[PBEsol+DMFT] L10 NiPt, arsenic on the nickel site (As(Ni)), dopant: As, 12.5%: long-time d-shell moment in the paramagnet (maximum over sites) = 0.365 Bohr magnetons, highest instantaneous on-site magnetic moment of the d electrons = 1.058 Bohr magnetons
[PET-OMAD-S (machine-learned potential)] cubic Nb3Te [Pm-3n]: Hill-averaged shear modulus GH = 92.84 GPa, Hill Young's modulus EH = 236.2 GPa, C11 = 318.0 GPa, C12 = 100.1 GPa, C44 = 83.41 GPa, polycrystalline Poisson's ratio ν (Hill average) = 0.272
[WC] tetragonal ordered Ga0.4Al0.6N [I4/mmm], (110)-oriented surface, film thickness 8.2 Å (remark: doubtful: it includes the strain energy of another functional's geometry): surface energy γ = 1.2 J m⁻²
[DFT-PBEsol] orthorhombic Ag5CuSn2 [Fmm2], neutral silver vacancy (V(Ag)) (site 2 of 5), 32-atom supercell, referenced to the pure elements: E_f = 0.6 eV
[DFT-PBEsol] rhombohedral MnCr2GeS6 [R3], phosphorus on the sulfur site (P(S)) (site 2 of 2), 1 of 18 replaced: electronic density of states near the Fermi level (within about 0.4 eV) = 0.441 states/eV per atom, spin polarization around the Fermi energy = -55.25 %, total spin moment ms of the cell = 22.06 Bohr magnetons, largest atomic spin magnetic moment = 2.514 Bohr magnetons
[DFT (r2SCAN)] orthorhombic CaZnO2 [Pnma], neutral oxygen vacancy (V(O)) (6-fold site), 32-site supercell: calculated largest energy gap near the Fermi level = 1.913 eV, calculated ε(lowest unoccupied) − ε(highest occupied) = 1.913 eV
[DFT-PBEsol] monoclinic Si3Ge2Sn [Pm], neutral tin-on-silicon antisite (Sn(Si)) (site 3 of 6), 24-atom supercell, referenced to the pure elements: E_f = 0.2 eV
[DFT-PBEsol] orthorhombic CsK2CdF5 [Immm], neutral fluorine vacancy (V(F)) (next to 2 Cd), 36-site supercell: total spin moment ms of the cell = 1 Bohr magnetons, largest atomic spin magnetic moment = 0.063 Bohr magnetons
[hybrid DFT (HSE06)] beta-Cu3V2O8 (remark: not the ground state): formation energy = -1.6 eV per atom
[r2SCAN+D3(BJ)] monoclinic AuZn5 [P21/m]: mean atomic volume = 14 Å³/atom
[DFT-PBEsol] orthorhombic Ba2Ag4Ga3Al [C222], copper on the silver site (Cu(Ag)) (site 1 of 3), 1 of 12 replaced: electronic density of states near the Fermi level (within about 0.4 eV) = 0.575 states/eV per atom
[DFT-PBEsol] orthorhombic MoIrSi [Pnma], neutral silicon vacancy (V(Si)), 24-atom supercell, referenced to the pure elements: E_f = 3.4 eV
[DFT-PBEsol] hexagonal PdWP2 [P63/mmc] (remark: doubtful): electronic density of states near the Fermi level (within about 0.2 eV) = 0.269 states/eV per atom
[PBEsol+DMFT] hexagonal ZrFeSb [P63mc], (11-20)-oriented surface, film thickness 8.6 Å: long-time d-shell moment in the paramagnet (maximum over sites) = 2.118 Bohr magnetons, highest instantaneous on-site magnetic moment of the d electrons = 2.456 Bohr magnetons
[DFT-PBEsol] orthorhombic Hf3NiGe2 [Pnma] (remark: without LO-TO splitting): highest Γ-point phonon frequency = 298 cm^-1
[r2SCAN+SOC] tetragonal HfNb2Si2 [P4/mbm] (remark: doubtful: it includes the strain energy of another functional's geometry): formation energy = -0.8 eV per atom
[SevenNet-l3i5 (machine-learned potential)] trigonal AlGeO3 [P-31m]: Hill-averaged shear modulus GH = 64.04 GPa, Hill Young's modulus EH = 164.6 GPa, C11 = 283.6 GPa, C12 = 88.19 GPa, C13 = 54.94 GPa, C33 = 207.8 GPa
[r2SCAN+SOC] tetragonal YHf2Rh3 [P4/mmm], (101)-oriented surface, film thickness 9.2 Å (remark: doubtful: it includes the strain energy of another functional's geometry): surface energy γ = 2.0 J m⁻²
[DFT-PBEsol] tetragonal Hf2Ti2CN3 [P4/mmm], boron on the carbon site (B(C)), 1 of 4 replaced: electronic density of states near the Fermi level (within about 0.4 eV) = 0.345 states/eV per atom
[PET-OMAD-S (machine-learned potential)] tetragonal Ti3RuPd4 [P4/mmm], (110)-oriented surface, film thickness 11.2 Å: surface energy γ = 1.8 J m⁻²
[DFT (r2SCAN)] tetragonal CaAl2Te4 [I422], (100)-oriented surface, film thickness 16.0 Å: valence band maximum below the vacuum level = 5.9 eV
[DFT (r2SCAN)] tetragonal Au2Cu2SnBi [I4mm], (100)-oriented surface, film thickness 8.4 Å: work function Φ = 4.4 eV
[DFT (r2SCAN)] monoclinic Mg2CdZnO4 [Pm], silver on the cadmium site (Ag(Cd)) (site 1 of 2), 1 of 4 replaced: total spin moment ms of the cell = 1 Bohr magnetons, largest atomic spin magnetic moment = 0.328 Bohr magnetons
[hybrid DFT (HSE06)] tetragonal HfZrTi2N4 [P4mm], (110)-oriented surface, film thickness 8.8 Å (remark: doubtful: it includes the strain energy of another functional's geometry): surface energy γ = 1.4 J m⁻²
[SCAN0] ordered chalcopyrite ZnSnP2, titanium on the tin site (Ti(Sn)), 1 of 10 replaced: calculated largest energy gap near the Fermi level = 2.788 eV, calculated ε(lowest unoccupied) − ε(highest occupied) = 2.788 eV; vs lab value: ZnSnP2 (chalcopyrite, I-42d): band gap 1.45 eV (300 K, direct, undoped)
[MN15-L] rhombohedral Pt3AuAs8 [R-3], neutral arsenic vacancy (V(As)) (next to 1 As, 1 Au and 2 Pt), 24-site supercell: electronic density of states near the Fermi level (within about 0.4 eV) = 0.255 states/eV per atom
[r2SCAN+rVV10] monoclinic Nb2Pt3 [C2/m]: electronic density of states near the Fermi level (within about 0.4 eV) = 0.594 states/eV per atom
[r2SCAN+rVV10] rhombohedral Ge3Bi2S6 [R3m], neutral bismuth self-interstitial (Bi(i)), 33-site supercell: electronic density of states near the Fermi level (within about 0.4 eV) = 0.152 states/eV per atom
[DFT (LDA)] tetragonal Hf2Sn [I4/mcm], (101)-oriented surface, film thickness 12.9 Å: work function Φ = 3.7 eV
[N12] rhombohedral YTaN2 [R-3m], (10-10)-oriented surface, film thickness 5.6 Å: work function Φ = 3.4 eV
[MACE-MPA-0 (machine-learned potential)] tetragonal BaIrNiSi2 [I-4m2]: mean atomic volume = 20 Å³/atom
[DFT (r2SCAN)] tetragonal LiIn2BiSe2 [I-4m2] (remark: doubtful): electronic density of states near the Fermi level (within about 0.4 eV) = 0.104 states/eV per atom